{"compound": "triclinic Li3(B2H7)(BH4)2", "space_group": "P1", "method": "r²SCAN", "heat of formation [eV atom⁻¹]": -0.29}
{"compound": "tetragonal CuBeO2", "space_group": "P42/mmc", "method": "HSE06", "average altermagnetic spin splitting (HSE06) [eV]": 0.253}
{"compound": "GaTiO3", "space_group": "C2", "method": "r2SCAN+U", "heat of formation [eV atom⁻¹]": -2.62}
{"compound": "orthorhombic YCuAu2", "space_group": "Pmmn", "method": "r2SCAN+rVV10", "bulk modulus K [GPa]": 111}
{"compound": "orthorhombic NaRuO3", "space_group": "Pnma", "system": "start: r²SCAN", "method": "DFT (r2SCAN)", "energy gap Eg of the r²SCAN calculation used as input to G₀W₀ [eV]": 0.33}
{"compound": "trigonal LiAlW2N4", "space_group": "P-3m1", "method": "r²SCAN", "shear elastic modulus [GPa]": 161, "Young's modulus E [GPa]": 394}
{"compound": "cubic In3As5O12", "space_group": "I-43m", "method": "HSE06", "theoretical band gap [eV]": 3.84}
{"compound": "In2CrTe6", "space_group": "P-1", "method": "r2SCAN+rVV10", "mean atomic volume [A^3/atom]": 32.5}
{"compound": "monoclinic FeIn2Te4", "space_group": "Cm", "method": "r2SCAN+rVV10", "remark": "the magnetic order is undecided", "maximum on-site magnetic moment [μ_B]": 3.33, "Js [T]": 0.07, "ferromagnetic stabilization energy relative to the lowest competing magnetic order [meV per magnetic atom]": -126}
{"compound": "monoclinic ZrWSe4", "space_group": "P21/m", "method": "r2SCAN+rVV10", "magnetization M [μB/atom]": 0.00}
{"compound": "triclinic Mg2MoO5", "space_group": "P-1", "method": "r²SCAN", "ρ [g/cc]": 4.28, "formation energy ΔEcp relative to the most competing phases [meV/atom]": 11, "cohesive energy [eV atom⁻¹]": 5.51}
{"compound": "rhombohedral Co3Ni4Pd", "space_group": "R-3m", "method": "r²SCAN", "shear elastic modulus [GPa]": 98, "Young's modulus E [GPa]": 253}
{"compound": "PtSi2As4", "space_group": "C2/m", "method": "r2SCAN+rVV10", "ρ [g/cc]": 6.08, "formation energy ΔEcp relative to the most competing phases [meV/atom]": 35, "cohesive energy [eV atom⁻¹]": 4.29}
{"compound": "orthorhombic ZrRuP2", "space_group": "Cmc21", "method": "r2SCAN+rVV10", "mean atomic volume [A^3/atom]": 15.8}
{"compound": "rhombohedral K6CdP2Te", "space_group": "R-3m", "method": "r²SCAN", "mean atomic volume [A^3/atom]": 38.8}
{"compound": "rhombohedral BPTeSe3", "space_group": "R3m", "method": "r2SCAN+rVV10", "ρ [g/cc]": 5.18, "formation energy ΔEcp relative to the most competing phases [meV/atom]": 218, "cohesive energy [eV atom⁻¹]": 3.36, "electronic density of states at the Fermi level N(EF) [per eV per atom]": 0.29}